Computed values

According to DFT (PBE), Nb1 O4 S4 Ta5 (space group #6) (remark: doubtful: the cell and its end members may not have kept one structure) has a mixing enthalpy with respect to Pm Nb3S2O2 and Pm Ta3S2O2 of -3.912 meV/atom.